DFT results

Compound & Symmetry & System & Functional & Remark & Result \\
\hline
transition state in the aqueous cleavage of the V-O bond of VO(OH)2-OVO(OH)2 (a cluster model of V2O5) by acid hydrolysis with H3O⁺ & - & 3 further explicit waters, etchant at 1 mol/L, hydrolysis; at this point: V-O breaks & ωB97M-V/SMD//B3LYP-D4 & - & Wiberg bond index (WBI) for the V-O bond to the departing group 0.03; intrinsic atomic orbital (IAO) charge on the V center 1.45 e; q$_{IAO}$(leaving O) -0.73 e \\
*MoO$_{2}$Br$_{2}$ + *H → *MoO$_{2}$Br + *HBr on Mo(110) & - & - & optB88-vdW//rev-vdW-DF2 & this method puts whole depositions too far uphill & reaction energy at infinite separation of the adsorbed species 2.32 eV \\
Mo$_{6}$LuS$_{8}$ & #148 & r2SCAN structure & HSE06 + Boltzmann transport with a constant mean free path & not checked against measurements & orbital MR (B ⊥ I, Bλ = 100 T nm, three-axis average) 1.2 %; orbital MR (B ⊥ I, Bλ = 1000 T nm, three-axis average) 27 %; longitudinal orbital magnetoresistance Δρ/ρ at Bℓ = 100 T nm, averaged over three axes 0.44 %; longitudinal orbital magnetoresistance Δρ/ρ at Bℓ = 1000 T nm, averaged over three axes 15 % \\
a free-standing (-111) film of 5 cation layers cut from monoclinic (P21/c) Hf0.5Zr0.5O2 & - & Hf and Zr in alternate planes, at -3% biaxial strain, bare & r²SCAN+rVV10 & not checked against measurements & average bond length in cation layer 1 from the surface with the higher vacuum level 2.093 Å; average bond length in cation layer 2 from the surface with the higher vacuum level 2.111 Å; average bond length in cation layer 3 from the surface with the higher vacuum level 2.111 Å; average bond length in cation layer 4 from the surface with the higher vacuum level 2.112 Å; average bond length in cation layer 5 from the surface with the higher vacuum level 2.092 Å \\
clean W(110) & - & reaction MoCl5 → MoCl4* + Cl* at a full inhibitor layer of C6H6 (bound by C6H6 → C6H5* + ½ H2; 2.7 per nm²), less one molecule per cell,, 1.48 nm² cell, gas at 10 Pa & transition-state theory on optB88-vdW//r²SCAN+rVV10 & not checked against measurements; from a constrained structure, not a true saddle; with estimated vibrations & log10 of the forward rate constant from the adsorbed state (s⁻¹) at 400 °C 11.8 \\
gaseous MoOCl(OEt) & - & name: chloro(ethoxo)oxomolybdenum & ωB97X-D3(BJ) & - & charge on the Mo atom from Hirshfeld population analysis (HPA) 0.75 e; Hirshfeld net atomic charge of the lone O substituent at the central Mo -0.34 e; charge on the Cl atom from Hirshfeld population analysis (HPA) -0.26 e; stockholder (Hirshfeld) charge on the EtO ligand -0.15 e; Hirshfeld atomic spin population of molybdenum 1.81; unpaired spin population on the terminal O of the central Mo from Hirshfeld analysis -0.02 \\
bare TiN(100) surface & - & surface Ti atom (bonded to 5 N, and to O of the adsorbate; 0.1 Å above the adsorbate-free surface's top heavy atom; one of 2 alike) beside intact adsorbed O3, coverage 0.86 per nm² & r²SCAN+rVV10 & at best metastable, as a reacted form is lower & minimum bond distance r$_{min}$(Ti–N) 2.13 Å; longest Ti–N bond 2.24 Å; Ti–O(ads) bond length 1.88 Å \\
Si(001)–SiO$_{2}$ interface model 2 & - & Si atom (bonded to 1 O at 1.69 Å and 3 Si at 2.35 to 2.45 Å; 1.7 Å from the defect's centre; 2.6 Å into the Si from the interface) at a regular Si-Si bond with added S (charge 0; 1.6 Å into the Si from the interface) in a stack & HSE06 & one small model of the interface; the passivant doesn't stay bonded at the defect; the named bond stays whole, and another breaks & IAO atomic charge of silicon in the electronic ground state 0.48 e \\
Cu & Fm-3m & Mo-H pair (Mo on Cu's site and interstitial H), 108-site supercell, 4.04 Å apart, sharing 1 host neighbour, H beside 6 Cu & r2SCAN & not checked against measurements & E$_{b}$ (positive if bound) 0.049 eV \\
dissociative ionization of gaseous ScOBr into ScO + Br⁺ + 2 e⁻ by electron impact & - & - & ωB97M-V//ωB97X-D3(BJ) & not checked against measurements & thermodynamic threshold energy at 0 K 15.87 eV \\
diamond cubic Si & Fd-3m & Ag on Si's site, charge 0, spin 1/2, about Cs symmetry, nucleus: Si with 3 Si at 2.33 to 2.35 Å and 1 Ag at 2.47 Å, with the most spin, mean of 2 alike & r²SCAN on HSE06 geometries & not the lowest state that a search found; not HSE06's ground state; may be spin-contaminated; sensitive to the k-mesh; rough, as it's sensitive to the k-mesh; the isotropic part lacks core polarization & isotropic HFCC of ²⁹Si -112 MHz; anisotropic part b of the silicon-29 hyperfine interaction (where A∥ = a + 2b) -29.8 MHz \\
aqueous cleavage of the Ti-N bond of Ti(NH2)3-NHTi(NH2)3 (a cluster model of a nitrogen-rich nitride of Ti) by HF & - & 3 further explicit waters, etchant at 1 mol/L, a path on which the metal first binds the new group & r²SCAN-D4/SMD//B3LYP-D4 & this method missed its lab check; includes the metal's uptake of water; the metal may hold too few waters; forms with a further bridge, which can be much lower, were left out & Gibbs free energy of the reactant complex relative to the separated reactants at 25 °C -376.1 kJ mol⁻¹; G$_{rel}$ of the 1st TS (forming Ti–F bond, 25 °C, zero at separated reactants) -374.4 kJ mol⁻¹; G(intermediate) − G(separated reactants) at 25 °C (bond intact, new non-aqua ligand on the metal) -410.8 kJ mol⁻¹; ΔG of TS2 vs. separated reactants (Ti–N cleavage, 25 °C) -390.7 kJ mol⁻¹; relative free energy of the product complex (PC) at 25 °C, with the sum of the isolated reactants set to zero -409.0 kJ mol⁻¹ \\
CH adsorbate layer on the mixed Ni–Si termination of NiSi(010) (axis convention b < a < c) & - & 1.16 nm² cell & RPBE//rev-vdW-DF2 & not checked against measurements & adsorbate formation energy averaged over the layer, 0.9 nm⁻², with chemical potentials set by CH$_{4}$(g) and H$_{2}$(g) 1.23 eV; adsorbate formation energy averaged over the layer, 3.5 nm⁻², with chemical potentials set by CH$_{4}$(g) and H$_{2}$(g) 1.28 eV; adsorbate formation energy averaged over the layer, 5.2 nm⁻², with chemical potentials set by CH$_{4}$(g) and H$_{2}$(g) 1.48 eV; adsorbate formation energy averaged over the layer, 6.9 nm⁻², with chemical potentials set by CH$_{4}$(g) and H$_{2}$(g) 1.64 eV \\
wurtzite BeO & P63mc & As on O's site, charge -1, no free-carrier scattering, 1e20 defects/cm³, averaged over directions & HSE06 (partly with r²SCAN force constants) + T-matrix and Boltzmann transport & the same calculation in r2SCAN missed its lab check on dopants that give free carriers; the defect's scattering is probably a little low; the change in the bonds probably reaches beyond the atoms calculated & lattice thermal conductivity κ$_{L}$ at 200 K 180 W m-1 K-1; lattice thermal conductivity κ$_{L}$ at 400 K 119 W m-1 K-1; lattice thermal conductivity κ$_{L}$ at 600 K 90.2 W m-1 K-1 \\
bare Ru(0001) & - & reaction Hf(NMe2)4 → Hf(NMe2)3* + NMe2* (Hf(NMe2)4 = tetrakis(dimethylamido)hafnium) at a full inhibitor layer of ethanol (bound by EtOH → C2H5O* + ½ H2; 5.7 per nm²), less one molecule per cell,, 1.57 nm² cell & r²SCAN+rVV10 & not checked against measurements; a product has no bond to the surface, and might desorb; the inhibitors move aside, over an unknown barrier & energy change of reaction from isolated reactants to adsorbed products -0.78 eV \\
initially bare amorphous InGaZnO4, after adsorbing 12.0 HBr per nm² & - & 1.16 nm² cell & r²SCAN+rVV10 & a rebuilt layer, which a real surface needn't reach; one patch of a glass that a learned potential made & pre-modification mean Bader charge of surface O that becomes bonded to 1 added H -1.27 e; post-modification mean Bader charge of surface O bound to 1 added H -1.28 e; mean length of the intact back bonds to Ga, In, Zn before the modification (surface O bonded to 1 H of the added atoms) 1.918 Å; mean length of the intact back bonds to Ga, In, Zn after the modification (surface O bonded to 1 H of the added atoms) 1.914 Å \\
amorphous In-Zn oxide (In:Zn = 5:1) & - & O atom (bonded to 2 In and 2 Zn; 2.74 Å from the defect) at an O vacancy (charge +2; the missing O was bonded to 4 In and 1 Zn; nearest metals Zn at 2.2 Å, In at 2.5 Å, In at 2.6 Å, In at 2.7 Å and In at 2.8 Å) & r2SCAN & not checked against measurements; a learned potential made the glass; without the cell's charged background, about 0.2 eV higher per unit of positive charge; with the core hole its sign may differ & initial-state O 1s core-level binding energy shift relative to the O average in the defect-free film 0.44 eV; ΔE$_{B}$(O 1s, initial state) with respect to the same site in the defect-free cell 0.56 eV \\
saddle point for the gas-phase IrH(CO)$_{4}$ + Si$_{2}$H$_{6}$ → Ir(SiH$_{3}$)(CO)$_{4}$ + SiH$_{4}$ silylation reaction & - & singlet path & ωB97X-D3(BJ) & - & magnitude of ν$_{imag}$ 777 cm-1; C–Si bond length for the shorter additional bond between the two reactants 2.89 Å; bond order (Mayer) of the shorter extra carbon–silicon bond joining the two reactants 0.12; C···Si separation in the longer of the additional bonds joining the reactants 2.90 Å; Mayer bond order of the longer additional C-Si bond between the two reactants 0.12; H···Si separation in the additional bonding contact between the reactants 2.13 Å \\
gaseous Mo(C4H6)(CO)2 & - & name: (butadiene)dicarbonylmolybdenum & ωB97M-V//ωB97X-D3(BJ) & - & GS spin multiplicity 1 \\
SiH2(NMe2)2 adsorbed on α-cristobalite SiO2(101) with 2.4 OSiMe3 and 2.4 OH per nm² & - & coverage 0.61 per nm², intact & r²SCAN+rVV10 & not checked against measurements; distant slab atoms move, so it may depend on the cell's size; one of several forms of this termination & E$_{slab}$+ads − E$_{slab}$ − E$_{ads}$,free -0.70 eV \\
single Sb adatom on a free-standing pristine 1T-HfSe$_{2}$ monolayer & - & at the transition state for passing through & r²SCAN+rVV10 & - & energy cost of deforming the sheet 4.13 eV \\
gaseous GaH3(OMe2) & - & - & PBE0-D3(BJ) & - & permanent dipole moment 3.95 D; HOMO level -7.64 eV; calculated H-L gap 7.26 eV; zero point energy 269.0 kJ mol⁻¹; standard absolute molar entropy, 298 K 353 J/(mol K); harmonic wavenumber of the strongest infrared band 755 cm-1 \\
SiI$_{2}$⁻(g) → SiI(g) + I⁻(g) & - & - & ωB97M-V//ωB97X-D3(BJ) & not checked against measurements & dissociation energy D_0 1.60 eV \\
amorphous mixed oxide of indium, gallium and zinc in the atomic proportions 1:1:2 & - & Zn atom (neighbours O at 1.98, 1.99, 2.03, 2.05 and 2.29 Å; nearest metal Ga at 2.81 Å), defect-free, quenched sample 1 & LAK ΔSCF on r²SCAN geometries & not checked against measurements; a learned potential made the glass & Zn 2p XPS binding energy shift vs. the mean over Zn atoms in the defect-free film -0.03 eV \\
TiSi2 & Fddd & dissolved Mg, rich limits set by the pure elements or spontaneous vacancies, ignoring other compounds & RPBE on r²SCAN geometries & not checked against measurements; a lower, disordered structure isn't counted; this route is in doubt & Q$_{int}$ (equilibrium, Ti-rich, from the most stable site) 3.42 eV; Q$_{int}$ (equilibrium, Si-rich, from the most stable site) 2.86 eV \\
interstitial H in amorphous Ga2O3 & - & - & DD-PBE0 & a learned potential made the glass; not checked against measurements & spread (1σ) of the +1/-1 defect transition level over sites 0.19 eV; σ[ε(+1/-1)] over sites, any downhill hops included for each charge state 0.18 eV; standard deviation across defect sites of the +1/-1 thermodynamic transition level (non-hydride configurations excluded at charge -1) 0.22 eV \\
Sc-substituted AlN in the layered hexagonal phase, kept flat, with Sc at 33.3% cation-site occupancy & - & clamped to the wurtzite phase's (0001) plane at 0% biaxial strain, one quasi-random Al32Sc16N48 cell & PBEsol & the same calculation in HSE06 missed its lab check & calculated energy band gap (counting any defect levels) 1.29 eV \\
ZnF$_{2}$(110) with one added ZnF$_{2}$ unit & - & reaction Zn* + 2 F* + 2 CH4(g) → Zn(CH3)2(g) + 2 HF(g) at the added Zn atom (originally bonded to 5 F), 1.65 nm² cell & r²SCAN+rVV10 & this method missed its lab check on which materials etch & ΔE$_{rxn}$ per atom removed (overall reaction) 4.36 eV \\
one added water molecule (whole or as two hydroxyls) in amorphous In-Zn oxide (In:Zn = 1:1) & - & charge 0, as two hydroxyls, with O bonded to Zn at 1.91 Å, Zn at 2.03 Å, In at 2.34 Å, and O bonded to Zn at 1.97 Å, In at 2.23 Å, Zn at 2.29 Å & r2SCAN & a learned potential made the glass & highest harmonic wavenumber of the defect with the host atoms frozen 3242 cm-1; mean q$_{Bader}$ of that O -1.29 e \\
Ag$_{8}$Ca$_{3}$ & #229 & r2SCAN structure & HSE06 + Boltzmann transport with a constant mean free path & the same calculation in r2SCAN missed its lab check & apparent carrier concentration from the magnitude of the mean Hall coefficient at 295 K 1.76 ×10²² cm⁻³; ratio of Hall mobility to mean free path (in nm) at 295 K 1.79 cm2/V·s \\
a free-standing (110) film of 8 cation layers cut from polar orthorhombic (Pca21) ZrO2 & - & polar axis c, with 3 × (O replaced by 2 F) on each face per 37 Å² cell & r²SCAN+rVV10 & not checked against measurements; it may have no barrier to the lower form; only metastable & layer-averaged cation Bader charge (cation layer 1, numbered from the side with the higher vacuum level) 2.76 e; layer-averaged cation Bader charge (cation layer 2, numbered from the side with the higher vacuum level) 2.71 e; layer-averaged cation Bader charge (cation layer 3, numbered from the side with the higher vacuum level) 2.69 e; layer-averaged cation Bader charge (cation layer 4, numbered from the side with the higher vacuum level) 2.68 e; layer-averaged cation Bader charge (cation layer 5, numbered from the side with the higher vacuum level) 2.68 e; layer-averaged cation Bader charge (cation layer 6, numbered from the side with the higher vacuum level) 2.69 e \\
Na/In co-substituted wurtzite ZnO with cation-site fractions of 8.33% Na and 8.33% In & - & stress-free, one quasi-random Zn40Na4In4O48 cell & r2SCAN & not checked against measurements & a lattice parameter 3.298 Å; c-axis length 5.239 Å \\